Calculated properties

Calculations on an O atom (bonded to 1 In, 1 Ga and 3 Zn; 2.61 Å from the defect) at an O vacancy holding two H (charge 0; as two H on metals; the missing O was bonded to 1 Ga and 3 Zn; nearest metals Zn at 1.7 Å, Zn at 1.9 Å, Zn at 2.5 Å, Ga at 3.1 Å and In at 3.4 Å) in amorphous-phase InGaZnO$_4$ with r2SCAN (remark: such values missed their lab check; a learned potential made the glass; the sign means little, as η is near 1) yield a ¹⁷O quadrupole coupling C_Q (eQV_zz/h) of 2.28 MHz and an electric-field-gradient (EFG) asymmetry η of 0.99.
Calculations on an O atom (bonded to 1 In, 1 Ga and 1 Zn; 2.79 Å from the defect) at interstitial H (charge -1; as a hydroxyl; nearest metals Ga at 2.4 Å, In at 2.6 Å, In at 2.6 Å, In at 2.6 Å and In at 2.9 Å) in amorphous In-Ga-Zn oxide (In:Ga:Zn = 2:2:1) with HSE06 on r²SCAN geometries (remark: such values missed their lab check; a learned potential made the glass; it may ionize in a larger cell; metals trap two of the electrons, and in HSE06 such forms are almost never as stable as charge +1) yield a ¹⁷O quadrupole coupling C_Q (eQV_zz/h) of 5.80 MHz.
Calculations on an O atom (bonded to 4 Zn; 3.90 Å from the defect) at interstitial H (charge -1; as H on metal; nearest metals Zn at 1.7 Å, Zn at 1.7 Å, In at 2.8 Å, Ga at 3.0 Å and Zn at 3.4 Å) in amorphous In-Ga-Zn oxide (In:Ga:Zn = 1:1:4) with LAK on r²SCAN geometries (remark: such values missed their lab check; a learned potential made the glass; usually not the lowest form at this charge; the sign means little, as η is near 1) yield a ¹⁷O quadrupole coupling C_Q (eQV_zz/h) of 3.27 MHz.
Calculations on an O atom (bonded to 3 In and 1 Ga at 2.07 to 2.26 Å) in amorphous In-Ga oxide (In:Ga = 3:1) (defect-free, quenched sample 2) with LAK on r²SCAN geometries (remark: such values missed their lab check; a learned potential made the glass) yield a ¹⁷O quadrupole coupling C_Q (eQV_zz/h) of -2.22 MHz.
Calculations on an O atom (neighbours Ga at 1.97 Å (which has 4 O), Ga at 1.99 Å (4 O), Zn at 2.11 Å (4 O), In at 2.30 Å (6 O); 2.21 Å from the defect) at an O vacancy (charge +2; the missing O was bonded to 1 In, 1 Ga and 1 Zn; nearest metals Ga at 2.1 Å, Zn at 2.1 Å, In at 2.3 Å, In at 3.7 Å and In at 3.8 Å) in non-crystalline In–Ga–Zn oxide with [In]:[Ga]:[Zn] = 2:1:1 with HSE06 on r²SCAN geometries (remark: such values missed their lab check; a learned potential made the glass) yield a ¹⁷O quadrupole coupling C_Q (eQV_zz/h) of -4.10 MHz and an electric-field-gradient (EFG) asymmetry η of 0.72.
With HSE06 on r²SCAN geometries, we obtain for an O atom (bonded to 2 Ga and 1 Zn; 2.89 Å from the defect) at an O vacancy holding one H (charge -1; as H on metal; the missing O was bonded to 3 Ga; nearest metals Ga at 1.4 Å, In at 2.1 Å, Zn at 2.4 Å, Ga at 3.3 Å and Ga at 3.4 Å) in amorphous In-Ga-Zn oxide (In:Ga:Zn = 1:3:2) (remark: such values missed their lab check; a learned potential made the glass; metals trap two of the electrons, and in HSE06 such forms are almost never as stable as charge +1) a ¹⁷O quadrupole coupling C_Q (eQV_zz/h) of 5.38 MHz.
Calculations on an O atom (bonded to 2 In and 1 Zn; to 2 In and 2 Zn without the defect; 2.28 Å from the defect) at an O vacancy holding one H (charge +1; as H on metal; the missing O was bonded to 1 In, 1 Ga and 1 Zn; nearest metals Zn at 1.8 Å, Ga at 2.0 Å, In at 2.7 Å, Zn at 3.3 Å and Zn at 3.4 Å) in amorphous In-Ga-Zn oxide (In:Ga:Zn = 5:1:6) with r2SCAN (remark: such values missed their lab check; a learned potential made the glass) yield a ¹⁷O quadrupole coupling C_Q (eQV_zz/h) of 5.02 MHz and an electric-field-gradient (EFG) asymmetry η of 0.62.
Calculations on an O atom (bonded to 1 In and 3 Zn at 1.98 to 2.18 Å) in amorphous indium zinc oxide with an atomic In:Zn ratio of 1:3 (pristine, quenched model 1) with r2SCAN (remark: such values missed their lab check; a learned potential made the glass) yield a ¹⁷O quadrupole coupling C_Q (eQV_zz/h) of 2.26 MHz and an electric-field-gradient (EFG) asymmetry η of 0.38.
With LAK on r²SCAN geometries, we obtain for an O atom (bonded to 4 Zn; 2.81 Å from the defect) at interstitial H (charge +1; as a hydroxyl; nearest metals Zn at 2.5 Å, Zn at 2.5 Å, Zn at 2.5 Å, Zn at 2.9 Å and Ga at 2.9 Å) in amorphous gallium zinc oxide with an atomic Ga:Zn ratio of 1:2 (remark: such values missed their lab check; a learned potential made the glass; the sign means little, as η is near 1) a ¹⁷O quadrupole coupling C_Q (eQV_zz/h) of -2.11 MHz.
With HSE06 on r²SCAN geometries, we obtain for an O atom (bonded to 1 In and 2 Ga at 1.84 to 2.07 Å) in amorphous In-Ga-Zn oxide (In:Ga:Zn = 1:4:1) (defect-free, quenched sample 1) (remark: such values missed their lab check; a learned potential made the glass) a ¹⁷O quadrupole coupling C_Q (eQV_zz/h) of 5.14 MHz.
With r²SCAN with semicore states, we obtain for an O atom (bonded to 4 In at 2.15 to 2.21 Å) in amorphous indium zinc oxide with an atomic In:Zn ratio of 2:1 (pristine, quenched model 2) (remark: such values missed their lab check; a learned potential made the glass) a ¹⁷O quadrupole coupling C_Q (eQV_zz/h) of 1.98 MHz.
With LAK on r²SCAN geometries, we obtain for an O atom (bonded to 3 In; 3.55 Å from the defect) at an O vacancy (charge 0; the missing O was bonded to 1 In and 3 Ga; nearest metals In at 1.8 Å, Ga at 2.0 Å, Ga at 2.3 Å, Ga at 2.3 Å and Zn at 3.5 Å) in non-crystalline In–Ga–Zn oxide with [In]:[Ga]:[Zn] = 2:3:1 (remark: such values missed their lab check; a learned potential made the glass) a ¹⁷O quadrupole coupling C_Q (eQV_zz/h) of 4.76 MHz.
Calculations on an O atom (bonded to 3 In and 1 Zn; to 2 In and 1 Zn without the defect; 2.98 Å from the defect) at interstitial H (charge +1; as a hydroxyl; nearest metals In at 2.6 Å, In at 2.6 Å, In at 2.7 Å, In at 2.8 Å and In at 2.8 Å) in amorphous indium zinc oxide with an atomic In:Zn ratio of 1:1 with r2SCAN (remark: such values missed their lab check; a learned potential made the glass; includes a lasting rearrangement of the glass) yield a ¹⁷O quadrupole coupling C_Q (eQV_zz/h) of 1.84 MHz and an electric-field-gradient (EFG) asymmetry η of 0.71.
With LAK on r²SCAN geometries, we obtain for an O atom (bonded to 1 In, 1 Ga and 1 Zn at 1.83 to 2.09 Å) (the lower in coupling of 2 such) in non-crystalline In–Ga–Zn oxide with [In]:[Ga]:[Zn] = 1:3:6 (pristine, quenched model 4) (remark: such values missed their lab check; a learned potential made the glass) a ¹⁷O quadrupole coupling C_Q (eQV_zz/h) of 4.16 MHz.
With r2SCAN, we obtain for an O atom (bonded to 3 In and 1 Zn; 3.73 Å from the defect) at interstitial H (charge +1; as a hydroxyl; nearest metals Zn at 2.2 Å, In at 2.5 Å, In at 2.6 Å, In at 2.7 Å and In at 2.9 Å) in non-crystalline In–Ga–Zn oxide with [In]:[Ga]:[Zn] = 10:1:1 (remark: such values missed their lab check; a learned potential made the glass; the sign means little, as η is near 1) a ¹⁷O quadrupole coupling C_Q (eQV_zz/h) of -1.37 MHz and an electric-field-gradient (EFG) asymmetry η of 0.93.
Calculations on an O atom (bonded to 2 In, 1 Ga and 1 Zn; 2.57 Å from the defect) at interstitial H (charge -1; as H on metal; nearest metals Zn at 1.6 Å, Ga at 1.8 Å, In at 3.0 Å, Zn at 3.5 Å and In at 3.5 Å) in non-crystalline In–Ga–Zn oxide with [In]:[Ga]:[Zn] = 2:1:2 with HSE06 on r²SCAN geometries (remark: such values missed their lab check; a learned potential made the glass; usually not the lowest form at this charge; includes a lasting rearrangement of the glass) yield a ¹⁷O quadrupole coupling C_Q (eQV_zz/h) of 2.78 MHz.
With HSE06 on r²SCAN geometries, we obtain for an O atom (bonded to 3 In and 1 Zn; 3.04 Å from the defect) at an O vacancy holding one H (charge -1; as H on metal; the missing O was bonded to 2 In and 1 Ga; nearest metals Ga at 1.7 Å, In at 2.1 Å, Zn at 2.7 Å, In at 3.4 Å and Zn at 3.5 Å) in non-crystalline In–Ga–Zn oxide with [In]:[Ga]:[Zn] = 4:2:3 (remark: such values missed their lab check; a learned potential made the glass; it may ionize in a larger cell; metals trap two of the electrons, and in HSE06 such forms are almost never as stable as charge +1; includes a lasting rearrangement of the glass; the sign means little, as η is near 1) a ¹⁷O quadrupole coupling C_Q (eQV_zz/h) of 2.41 MHz.
With LAK on r²SCAN geometries, we obtain for an O atom (bonded to 3 In and 1 Zn; 2.59 Å from the defect) at an O vacancy holding one H (charge -1; as H on metal; the missing O was bonded to 3 In and 1 Zn; nearest metals In at 1.9 Å, Zn at 2.3 Å, In at 2.3 Å, In at 2.5 Å and In at 3.7 Å) in amorphous In-Ga-Zn oxide (In:Ga:Zn = 5:1:3) (remark: such values missed their lab check; a learned potential made the glass; it may ionize in a larger cell; metals trap two of the electrons, and in HSE06 such forms are almost never as stable as charge +1; the sign means little, as η is near 1) a ¹⁷O quadrupole coupling C_Q (eQV_zz/h) of -1.22 MHz.
With HSE06 on r²SCAN geometries, we obtain for an O atom (bonded to 3 Ga; 3.31 Å from the defect) at interstitial H (charge -1; as a hydroxyl; nearest metals Ga at 2.4 Å, Ga at 2.4 Å, Zn at 2.9 Å, Ga at 2.9 Å and Ga at 3.3 Å) in amorphous gallium zinc oxide with an atomic Ga:Zn ratio of 5:1 (remark: such values missed their lab check; a learned potential made the glass; metals trap two of the electrons, and in HSE06 such forms are almost never as stable as charge +1) a ¹⁷O quadrupole coupling C_Q (eQV_zz/h) of 6.68 MHz.
Calculations on an O atom (neighbours Ga at 1.87 Å (which has 4 O), Ga at 2.07 Å (5 O), Zn at 2.20 Å (5 O), In at 2.21 Å (5 O); 3.01 Å from the defect) at interstitial H (charge -1; as H on metal; nearest metals Zn at 1.6 Å, In at 2.2 Å, Ga at 2.2 Å, Ga at 3.3 Å and Zn at 3.6 Å) in non-crystalline In–Ga–Zn oxide with [In]:[Ga]:[Zn] = 1:2:1 with HSE06 on r²SCAN geometries (remark: such values missed their lab check; a learned potential made the glass; usually not the lowest form at this charge; includes a lasting rearrangement of the glass) yield a ¹⁷O quadrupole coupling C_Q (eQV_zz/h) of 3.56 MHz and an electric-field-gradient (EFG) asymmetry η of 0.78.
With LAK on r²SCAN geometries, we obtain for an O atom (bonded to 4 In; to 3 In and 1 Zn without the defect; 2.35 Å from the defect) at an O vacancy holding one H (charge -1; as H on metal; the missing O was bonded to 3 In and 1 Zn; nearest metals Ga at 1.7 Å, In at 1.7 Å, In at 2.5 Å, In at 2.9 Å and Zn at 3.2 Å) in non-crystalline In–Ga–Zn oxide with [In]:[Ga]:[Zn] = 4:1:1 (remark: such values missed their lab check; a learned potential made the glass; metals trap two of the electrons, and in HSE06 such forms are almost never as stable as charge +1) a ¹⁷O quadrupole coupling C_Q (eQV_zz/h) of -2.07 MHz.
With LAK on r²SCAN geometries, we obtain for an O atom (bonded to 1 In, 1 Ga and 1 Zn; 3.59 Å from the defect) at interstitial H (charge +1; as a hydroxyl; nearest metals Zn at 2.4 Å, In at 2.7 Å, In at 2.7 Å, In at 2.7 Å and Ga at 3.4 Å) in non-crystalline In–Ga–Zn oxide with [In]:[Ga]:[Zn] = 3:1:2 (remark: such values missed their lab check; a learned potential made the glass) a ¹⁷O quadrupole coupling C_Q (eQV_zz/h) of 4.70 MHz.
With HSE06 on r²SCAN geometries, we obtain for an O atom (bonded to 1 In, 1 Ga and 2 Zn; 2.74 Å from the defect) at interstitial H (charge -1; as a hydroxyl; nearest metals Ga at 2.3 Å, Zn at 2.4 Å, Zn at 2.5 Å, Zn at 2.5 Å and In at 3.1 Å) in amorphous In-Ga-Zn oxide (In:Ga:Zn = 1:1:2) (remark: such values missed their lab check; a learned potential made the glass; it may ionize in a larger cell; metals trap two of the electrons, and in HSE06 such forms are almost never as stable as charge +1) a ¹⁷O quadrupole coupling C_Q (eQV_zz/h) of -2.32 MHz.